DFT results

Crystal	Symmetry	Case	Theory	Remark	Result	measured
Si3Ge5	P-43m	-	GFN1-xTB (tight binding)	-	cell volume per atom 23.4 Å^3/atom	-
Al2As4In3P	Cm, monoclinic	-	HSE03	-	computed Eg^dir 1.085 eV	-
monoclinic MoTe2	-	isolated sheet, 2 ML	PBE+D3(BJ)	-	mean nearest-neighbour distance 2.732 Å; vertical distance between the top and bottom atoms 10.79 Å; mean interlayer spacing ⟨d⟩ 6.675 Å	-
beta-Zn2V2O7	C2/m	(110) surface, 15.1 Å film	LDA+U	doubtful: it includes the strain energy of another functional's geometry	surface energy per unit area 0.81 J m-2	-
AlO4ScZn	R3m, rhombohedral	-	LDA	-	lowest optical phonon frequency at Γ (imaginary shown as negative) 109.4 1/cm	-
(001)-oriented BiNaSe2 surface	Fd-3m, cubic	6.0 Å thick layer	LDA	-	IP 5.17 eV	-
SbI3Cl8	P-1	-	SevenNet-l3i5 (machine-learned potential)	doubtful: it includes the strain energy of another functional's geometry	E_form -0.47 eV atom⁻¹	-
(11-20)-oriented Cd2HgS2Te surface	P3m1, trigonal	4.3 Å thick layer	PBE	doubtful: it includes the strain energy of another functional's geometry	surface energy per unit area 0.15 J m-2	-
(11-20)-oriented ordered Cd0.5Hg0.5Se surface	P3m1, trigonal	6.6 Å thick layer	HSE06	-	E_vac − E_CBM 4.15 eV	-
3R-NbSe2	R3m, rhombohedral	isolated sheet, 3 ML	PBE+D3(BJ)	-	mean nearest-neighbour distance 2.593 Å; vertical distance between the top and bottom atoms 15.86 Å; mean interlayer spacing ⟨d⟩ 6.239 Å	-
Ge4SSeTe2	Pm, monoclinic	-	rVV10	-	hole eff. mass (directional harmonic avg.) 0.572 mₑ; polycrystalline shear modulus in the Voigt-Reuss-Hill approximation 12.23 GPa; Hill Young's modulus EH 31.71 GPa; Γ-point frequency of the computational cell's topmost phonon branch 276.1 1/cm; VRH Poisson's ratio 0.296	-
ordered AlS0.5Se0.5	P-6m2, hexagonal	-	PBE+D3(BJ)	-	computed Eg 1.19 eV	-
InGa2PAs2	Imm2	(100) surface, 6.1 Å film	PBE	-	IP 4.91 eV	-
CdHgS4Zn2	R3m, rhombohedral	-	LDA	doubtful: it includes the strain energy of another functional's geometry	E_form -0.67 eV atom⁻¹	-
Zn3CdAs8	C222	-	PET-OMat-S (machine-learned potential)	-	polycrystalline shear modulus in the Voigt-Reuss-Hill approximation 21.37 GPa; Hill Young's modulus EH 54.02 GPa; Γ-point frequency of the computational cell's topmost phonon branch 250.3 1/cm; CdAs2–ZnAs2 mixing energy (I4122 endmembers as reference) 2.723 meV atom⁻¹; VRH Poisson's ratio 0.264; longitudinal sound speed in the polycrystalline material 3.521 km s⁻¹	-
Li2Ga2Se3S	Cm	-	r²SCAN	doubtful: it includes the strain energy of another functional's geometry	LiGaS2–LiGaSe2 mixing energy (R3m endmembers as reference) 30.31 meV atom⁻¹	-
ordered ZnTe0.25Se0.75	R3m, rhombohedral	Zn_Se^{0} (site 3 of 3), 32-atom cell, chemical potentials of the pure elements	r²SCAN	doubtful: it includes the strain energy of another functional's geometry	formation energy 4.28 eV	-
Mo6C5	C2/m	(110) surface, 13.2 Å film	r2SCAN+SOC	-	vacuum work function 3.93 eV	-
wurtzite AlSb	P63mc	(10-10) surface, 3.8 Å film	PBEsol	-	mean nearest-neighbour distance 2.630 Å; z_max − z_min of the slab's atomic positions 1.993 Å; separation of the closest pair of atoms 2.630 Å	-
Co4Mn2MoP4W	Pm, monoclinic	-	PBEsol	-	computed Eg 0.00 eV	-
(001)-oriented ordered Hf0.2Ti0.8N surface	I4/m, tetragonal	6.5 Å thick layer	PBEsol	doubtful: it includes the strain energy of another functional's geometry	surface energy per unit area 1.64 J m-2	-
AsI3	R-3	-	PBE+D3(BJ)	-	stiffness matrix element C44 6.58 GPa	-
Ba2NaOsO6	Fm-3m	Cs substituting for Ba, 1 in 8	PBE	-	lattice parameter a 8.398 Å; average distance from the dopant site to its 12 nearest neighbors 3.071 Å; relative change in mean atomic volume 1.483 %	-
CsCl	Pm-3m	-	LDA	-	E_form -2.17 eV atom⁻¹	formation enthalpy = -433 kJ/mol (CsCl type, 298 K)